First-principles data

Crystal; System; Theory; Remark; Result
AbbA BcA-stacked HfSSe/GaSe heterobilayer with HfSSe on top (S-Hf-Se from the bottom); stacking sequence read from the bottom up, capital letters denote anions, lattice-matched by strain; rev-vdW-DF2; not checked against measurements; "valence band maximum relative to the vacuum above -6.016 eV; conduction band minimum relative to the vacuum above -5.196 eV"
vertical stack of monolayer WSe₂ (top) and polar monolayer CuBiP₂Se₆ (bottom); 2×2 on 1×1 supercell, polar layer strained to match, polarization pointing away from WSe₂, which sits on the Cu-free side; rev-vdW-DF2; not checked against measurements; "valence band maximum relative to the vacuum above -5.327 eV; conduction band minimum relative to the vacuum above -4.798 eV"
a bilayer of GaSe-type GaInS2 (S-In-Ga-S from the bottom) on GaSe-type GaInS2 (S-Ga-In-S from the bottom) in AbbA BccB stacking; sites lettered from the bottom, anions in capitals; DFT-LDA; not checked against measurements; "valence band maximum relative to the vacuum above -5.978 eV; conduction band minimum relative to the vacuum above -4.429 eV"
3R-like MoSi₂N₄ homobilayer with the stacking sequence AbBcBbA BcCaCcB; under a normal load of 8 GPa, stacking sequence read from the bottom, uppercase = anion; rev-vdW-DF2; not checked against measurements; "valence band maximum relative to the vacuum above -5.011 eV; conduction band minimum relative to the vacuum above -3.759 eV"
a bilayer of SnSSe (Se-Sn-S from the bottom) on PtSe2 in AbC BaC stacking; sites lettered from the bottom, anions in capitals, strained to a common lattice; HSE06 on r2SCAN+rVV10 geometries; not checked against measurements; "valence band maximum relative to the vacuum above (at 0.33 of the way from Γ to K) -6.415 eV; share of the valence band maximum on layer 1 from the bottom 87 %; share of the valence band maximum on layer 2 from the bottom 13 %; conduction band minimum relative to the vacuum above (at M) -5.152 eV; share of the conduction band minimum on layer 1 from the bottom 5 %; share of the conduction band minimum on layer 2 from the bottom 95 %"
an α-In2Se3-type monolayer of Al2S2Se (S-Al-S-Al-Se from the bottom); the polar form is the one with its fourfold metal below, in the reversed form with its fourfold metal above, on the polar form's lattice; r2SCAN+rVV10; not checked against measurements; "valence band maximum relative to the vacuum above (at K) -5.477 eV; conduction band minimum relative to the vacuum above (at M) -2.660 eV"
AlTe monolayer with the GaSe structure on polar monolayer In₂S₃ with the α-In₂Se₃ structure; (1×1)/(1×1) supercell, polar-layer lattice strained to fit, out-of-plane dipole of the polar layer away from the GaSe-type AlTe on its sixfold side; rev-vdW-DF2 with spin-orbit coupling; "not checked against measurements; rough, as the gap is nearly or fully closed"; "valence band maximum relative to the vacuum above (at 0.27 of the way from Γ to K) -5.299 eV; share of the valence band maximum on layer 1 from the bottom 19 %; share of the valence band maximum on layer 2 from the bottom 81 %; conduction band minimum relative to the vacuum above (at Γ) -5.251 eV; share of the conduction band minimum on layer 1 from the bottom 53 %; share of the conduction band minimum on layer 2 from the bottom 47 %"
a bilayer of BiTeBr (Br-Bi-Te from the bottom) on BiTeBr (Te-Bi-Br from the bottom) in AbC BcA stacking; sites lettered from the bottom, anions in capitals; HSE06 on r2SCAN+rVV10 geometries; not checked against measurements; "valence band maximum relative to the vacuum above (at 0.20 of the way from Γ to K) -6.107 eV; share of the valence band maximum on layer 1 from the bottom 50 %; share of the valence band maximum on layer 2 from the bottom 50 %; conduction band minimum relative to the vacuum above (at Γ) -3.977 eV; share of the conduction band minimum on layer 1 from the bottom 50 %; share of the conduction band minimum on layer 2 from the bottom 50 %"
vertical stack of monolayer PtS₂ (top) and polar monolayer CuGaP₂Se₆ (bottom); √3×√3 PtS₂ on the Cu side of the 1×1 polar layer, rotated 30°, polar layer strained to match and polarized toward the interface; optB86b-vdW; "not checked against measurements; the polarity is only the starting one, as the polar layer doesn't keep both"; "valence band maximum relative to the vacuum above -5.469 eV; conduction band minimum relative to the vacuum above -4.802 eV"
4-layer GaSe with AbbA CaaC AccA CbbC stacking; site order: bottom to top, uppercase = anion; rev-vdW-DF2; not checked against measurements; "valence band maximum relative to the vacuum above -5.448 eV; conduction band minimum relative to the vacuum above -4.413 eV"
HfSSe (S-Hf-Se from the bottom) on SnS₂ bilayer in AbC AbC stacking; stacking sequence read from the bottom up, capital letters denote anions, lattice-matched by strain; rev-vdW-DF2; not checked against measurements; "valence band maximum relative to the vacuum above -5.926 eV; conduction band minimum relative to the vacuum above -5.450 eV"
AbA Ca-stacked BP on MoSSe, with the MoSSe atomic planes Se, Mo, S from the bottom up; stacking sequence read from the bottom up, capital letters denote anions, lattice-matched by strain; r2SCAN+rVV10; not checked against measurements; "valence band maximum relative to the vacuum above (at K) -5.370 eV; share of the valence band maximum on layer 1 from the bottom 4 %; share of the valence band maximum on layer 2 from the bottom 96 %; conduction band minimum relative to the vacuum above (at K) -4.291 eV; share of the conduction band minimum on layer 1 from the bottom 100 %; share of the conduction band minimum on layer 2 from the bottom 0.00 %"
bilayer of GaSe-type Ga2SeTe (Te-Ga-Ga-Se from the bottom) on ZrSe2 in AbC BccB stacking; stacking sequence read from the bottom up, capital letters denote anions, lattice-matched by strain; optB86b-vdW; "not checked against measurements; rough, as the gap is nearly or fully closed"; "valence band maximum relative to the vacuum above -5.232 eV; conduction band minimum relative to the vacuum above -5.247 eV"
4-layer GaS in the AbbA-BccB-AbbA-BaaB stacking order; site order: bottom to top, uppercase = anion; DFT-LDA; not checked against measurements; "valence band maximum relative to the vacuum above -5.801 eV; conduction band minimum relative to the vacuum above -4.186 eV"
a bilayer of GaSe-type In2SSe (Se-In-In-S from the bottom) on GaSe-type In2SSe (S-In-In-Se from the bottom) in AbbA CbbC stacking; sites lettered from the bottom, anions in capitals; DFT-LDA; not checked against measurements; "valence band maximum relative to the vacuum above -6.049 eV; conduction band minimum relative to the vacuum above -4.918 eV"
bilayer of WSiGeN4 (N-Ge-N-W-N-Si-N from the bottom) on MoSi2N4 in AbBcBbA BaAcAaB stacking; stacking sequence read from the bottom up, capital letters denote anions, lattice-matched by strain; HSE06 on r2SCAN+rVV10 geometries; not checked against measurements; "valence band maximum relative to the vacuum above (at Γ) -5.131 eV; share of the valence band maximum on layer 1 from the bottom 95 %; share of the valence band maximum on layer 2 from the bottom 5 %; conduction band minimum relative to the vacuum above (at K) -2.990 eV; share of the conduction band minimum on layer 1 from the bottom 100 %; share of the conduction band minimum on layer 2 from the bottom 0.00 %"
a bilayer of SnSSe (S-Sn-Se from the bottom) on GaSe in AbbA BaC stacking; sites lettered from the bottom, anions in capitals, strained to a common lattice; rev-vdW-DF2; not checked against measurements; "valence band maximum relative to the vacuum above -5.739 eV; conduction band minimum relative to the vacuum above -5.378 eV"
bilayer of H-MoSeTe (Te-Mo-Se from the bottom) on H-MoSeTe (Se-Mo-Te from the bottom) in AbA BcB stacking; site order: bottom to top, uppercase = anion; HSE06 on r2SCAN+rVV10 geometries; not checked against measurements; "valence band maximum relative to the vacuum above (at K) -5.909 eV; share of the valence band maximum on layer 1 from the bottom 1 %; share of the valence band maximum on layer 2 from the bottom 99 %; conduction band minimum relative to the vacuum above (at 0.58 of the way from Γ to K) -4.260 eV; share of the conduction band minimum on layer 1 from the bottom 57 %; share of the conduction band minimum on layer 2 from the bottom 43 %"
CdI₂-type ZnBr₂ on SnS₂ in antiparallel AbC BaC stacking; stacking sequence read from the bottom up, capital letters denote anions, lattice-matched by strain; rev-vdW-DF2 with spin-orbit coupling; not checked against measurements; "valence band maximum relative to the vacuum above (at 0.28 of the way from Γ to M) -6.871 eV; share of the valence band maximum on layer 1 from the bottom 93 %; share of the valence band maximum on layer 2 from the bottom 7 %; conduction band minimum relative to the vacuum above (at M) -5.390 eV; share of the conduction band minimum on layer 1 from the bottom 98 %; share of the conduction band minimum on layer 2 from the bottom 2 %"
monolayer HfSSe on monolayer HfSe₂, Se-Hf-S from the bottom, in AbC BcA stacking; stacking sequence read from the bottom up, capital letters denote anions, lattice-matched by strain; optB86b-vdW; not checked against measurements; "valence band maximum relative to the vacuum above -5.499 eV; conduction band minimum relative to the vacuum above -5.200 eV"
monolayer of MgBr₂ stacked on an identically oriented ZrSe₂ monolayer in the AbC AbC arrangement; stacking sequence read from the bottom up, capital letters denote anions, lattice-matched by strain; HSE06 on r2SCAN+rVV10 geometries; not checked against measurements; "valence band maximum relative to the vacuum above (at Γ) -6.130 eV; share of the valence band maximum on layer 1 from the bottom 100 %; share of the valence band maximum on layer 2 from the bottom 0.00 %; conduction band minimum relative to the vacuum above (at M) -4.895 eV; share of the conduction band minimum on layer 1 from the bottom 100 %; share of the conduction band minimum on layer 2 from the bottom 0.00 %"
a parallel bilayer of MoGe2N4 in AbBcBbA BcCaCcB stacking; sites lettered from the bottom, anions in capitals; rev-vdW-DF2 with spin-orbit coupling; not checked against measurements; "valence band maximum relative to the vacuum above (at 0.10 of the way from Γ to M) -5.601 eV; share of the valence band maximum on layer 1 from the bottom 76 %; share of the valence band maximum on layer 2 from the bottom 24 %; conduction band minimum relative to the vacuum above (at K) -4.752 eV; share of the conduction band minimum on layer 1 from the bottom 0.00 %; share of the conduction band minimum on layer 2 from the bottom 100 %"